Computed values

compound, case, method, result
xenon–tungsten neutral-atom pair in isolation, "lowest electronic state found, spin-unrestricted", scalar-relativistic r2SCAN, expectation value of S² at a separation of 2.6 Å 12.01; expectation value of S² at a separation of 2.8 Å 12.01; expectation value of S² at a separation of 3 Å 12.01; expectation value of S² at a separation of 3.25 Å 12.01
an isolated pair of neutral Al and P atoms, "lowest electronic state found, spin-unrestricted", scalar-relativistic r2SCAN, expectation value of S² at a separation of 0.125 Å 1.00; expectation value of S² at a separation of 0.15 Å 2.00; expectation value of S² at a separation of 0.2 Å 2.01; expectation value of S² at a separation of 0.25 Å 2.01; expectation value of S² at a separation of 0.3 Å 2.32; expectation value of S² at a separation of 0.35 Å 6.01
an isolated pair of neutral Cr and Mo atoms, "lowest electronic state found, spin-unrestricted", scalar-relativistic r2SCAN, expectation value of S² at a separation of 0.25 Å 0.00; expectation value of S² at a separation of 0.3 Å 2.03; expectation value of S² at a separation of 0.35 Å 2.01; expectation value of S² at a separation of 0.4 Å 2.00; expectation value of S² at a separation of 0.45 Å 2.05; expectation value of S² at a separation of 0.5 Å 1.01
phosphorus–lutetium neutral-atom pair in isolation, "lowest electronic state found, spin-unrestricted", scalar-relativistic r2SCAN, expectation value of S² at a separation of 1.2 Å 2.01; expectation value of S² at a separation of 1.3 Å 0.00; expectation value of S² at a separation of 1.4 Å 0.33; expectation value of S² at a separation of 1.5 Å 0.66; expectation value of S² at a separation of 1.6 Å 0.60; expectation value of S² at a separation of 1.8 Å 0.07
arsenic–strontium neutral-atom pair in isolation, "lowest electronic state found, spin-unrestricted", scalar-relativistic r2SCAN, expectation value of S² at a separation of 2.2 Å 0.76; expectation value of S² at a separation of 2.4 Å 0.86
an isolated pair of neutral O and Nb atoms, "lowest electronic state found, spin-unrestricted", scalar-relativistic r2SCAN, expectation value of S² at a separation of 1 Å 3.75; expectation value of S² at a separation of 1.1 Å 3.76; expectation value of S² at a separation of 1.2 Å 3.76; expectation value of S² at a separation of 1.3 Å 3.76; expectation value of S² at a separation of 1.4 Å 3.76
an isolated pair of neutral Ti and Te atoms, "lowest electronic state found, spin-unrestricted", scalar-relativistic r2SCAN, expectation value of S² at a separation of 1.2 Å 6.03; expectation value of S² at a separation of 1.3 Å 6.02; expectation value of S² at a separation of 1.4 Å 6.03; expectation value of S² at a separation of 1.5 Å 2.02; expectation value of S² at a separation of 1.6 Å 2.02; expectation value of S² at a separation of 1.8 Å 2.03
tungsten–platinum neutral-atom pair in isolation, "lowest electronic state found, spin-unrestricted", scalar-relativistic r2SCAN, expectation value of S² at a separation of 0.45 Å 2.01; expectation value of S² at a separation of 0.5 Å 2.00; expectation value of S² at a separation of 0.6 Å 2.01; expectation value of S² at a separation of 0.7 Å 6.01; expectation value of S² at a separation of 0.8 Å 6.01; expectation value of S² at a separation of 0.9 Å 6.01
manganese–hafnium neutral-atom pair in isolation, "lowest electronic state found, spin-unrestricted", scalar-relativistic r2SCAN, expectation value of S² at a separation of 0.3 Å 3.76; expectation value of S² at a separation of 0.35 Å 3.76; expectation value of S² at a separation of 0.4 Å 3.76; expectation value of S² at a separation of 0.45 Å 0.77; expectation value of S² at a separation of 0.5 Å 0.75; expectation value of S² at a separation of 0.6 Å 0.75
an isolated pair of neutral C and Te atoms, "lowest electronic state found, spin-unrestricted", scalar-relativistic r2SCAN, expectation value of S² at a separation of 0.45 Å 2.00; expectation value of S² at a separation of 0.5 Å 2.00; expectation value of S² at a separation of 0.6 Å 2.00; expectation value of S² at a separation of 0.7 Å 2.01; expectation value of S² at a separation of 0.8 Å 2.01; expectation value of S² at a separation of 0.9 Å 2.01
molybdenum–antimony neutral-atom pair in isolation, "lowest electronic state found, spin-unrestricted", scalar-relativistic r2SCAN, expectation value of S² at a separation of 0.35 Å 3.77; expectation value of S² at a separation of 0.4 Å 0.77; expectation value of S² at a separation of 0.45 Å 0.85; expectation value of S² at a separation of 0.5 Å 15.77; expectation value of S² at a separation of 0.6 Å 0.75; expectation value of S² at a separation of 0.7 Å 0.75
chlorine–tantalum neutral-atom pair in isolation, "lowest electronic state found, spin-unrestricted", scalar-relativistic r2SCAN, expectation value of S² at a separation of 0.3 Å 2.01; expectation value of S² at a separation of 0.35 Å 2.01; expectation value of S² at a separation of 0.4 Å 0.00; expectation value of S² at a separation of 0.45 Å 0.00; expectation value of S² at a separation of 0.5 Å 0.00; expectation value of S² at a separation of 0.6 Å 0.00
tin–iodine neutral-atom pair in isolation, "lowest electronic state found, spin-unrestricted", scalar-relativistic r2SCAN, expectation value of S² at a separation of 0.8 Å 3.80; expectation value of S² at a separation of 0.9 Å 0.76; expectation value of S² at a separation of 1 Å 0.77; expectation value of S² at a separation of 1.1 Å 0.76; expectation value of S² at a separation of 1.2 Å 0.76; expectation value of S² at a separation of 1.3 Å 0.76